DFT results

According to GGA-PBE, Ti3W5Cu6 (P4/mmm) has a total magnetic moment per atom of 0.08 μB/atom.
According to r²SCAN, MgPH2Br (Pmmn) has a total magnetic moment per atom of 0.00 μB/atom.
According to r2SCAN+U, V2O3F (Pc) has a total magnetic moment per atom of 0.50 μB/atom.
At the GGA-PBEsol level, Ti4CoTe4 (I4/m) shows a total magnetic moment per atom of 0.00 μB/atom.
According to r2SCAN+rVV10, FeBrF (C2/m) has a total magnetic moment per atom of 0.00 μB/atom.
According to r2SCAN+rVV10, Y2BrCl5 (Amm2) has a total magnetic moment per atom of 0.00 μB/atom.
According to r²SCAN, PtNa2As (Cmcm) has a total magnetic moment per atom of 0.00 μB/atom.
According to r²SCAN, AgKRb2F6 (P21/c) has a total magnetic moment per atom of 0.00 μB/atom.
At the r2SCAN+rVV10 level, HoO2H (Pmn21) (remark: 4f moments left out) shows a total magnetic moment per atom of 0.00 μB/atom.
At the r²SCAN level, CuBiF6 (P1) shows a total magnetic moment per atom of 0.00 μB/atom.
At the r²SCAN level, MgSrC4 (P42/nnm) shows a total magnetic moment per atom of 0.00 μB/atom.
At the r²SCAN level, GaPN2 (I-42d) shows a total magnetic moment per atom of 0.00 μB/atom.
According to r²SCAN, AuMgRbSe2 (Cmme) has a total magnetic moment per atom of 0.00 μB/atom.
At the r2SCAN+U level, NiFe3O6 (R3) (remark: the magnetic order is undecided) shows a total magnetic moment per atom of 0.20 μB/atom.
At the r²SCAN level, In3Li2 (I4/mmm) shows a total magnetic moment per atom of 0.00 μB/atom.
According to GGA-PBE, ZnCd3Mg2Ce (Fmm2) has a total magnetic moment per atom of 0.00 μB/atom.
According to GGA-PBE, PtBaP (P213) has a total magnetic moment per atom of 0.00 μB/atom.
According to r2SCAN+U, V2AcRbO6 (P4/mmm) has a total magnetic moment per atom of 0.00 μB/atom.
According to r²SCAN, Ba3MgMn2O6 (C2) has a total magnetic moment per atom of 0.00 μB/atom.
At the r2SCAN+U level, CoOF (Pnma) shows a total magnetic moment per atom of 0.00 μB/atom.
At the HSE level, BeMgSe2 (Cmmm) shows a total magnetic moment per atom of 0.00 μB/atom.
At the HSE level, Li2S (P4/nmm) shows a total magnetic moment per atom of 0.00 μB/atom.
At the r2SCAN+rVV10 level, Na2TeI6 (P-31m) shows a total magnetic moment per atom of 0.00 μB/atom.
At the r2SCAN+U level, WNiBa2O6 (P-3m1) shows a total magnetic moment per atom of 0.00 μB/atom.
According to HSEsol, rock salt CaPo has a total magnetic moment per atom of 0.00 μB/atom.
At the r²SCAN level, Ir2EuP2 (I4/mmm) shows a total magnetic moment per atom of 0.00 μB/atom.
According to r2SCAN+rVV10, Fe2CoSe4 (I-42m) has a total magnetic moment per atom of 0.43 μB/atom.
At the r²SCAN level, FeOHCl (I-4) shows a total magnetic moment per atom of 0.00 μB/atom.
According to GGA-PBE, ThHf2O6 (P42/mnm) has a total magnetic moment per atom of 0.00 μB/atom.
At the r²SCAN level, WCaSr2O6 (C2/m) shows a total magnetic moment per atom of 0.00 μB/atom.
According to r²SCAN, BiCuK2 (Cmcm) has a total magnetic moment per atom of 0.00 μB/atom.
At the r2SCAN+rVV10 level, cubic antiperovskite Ca3AsN shows a total magnetic moment per atom of 0.00 μB/atom.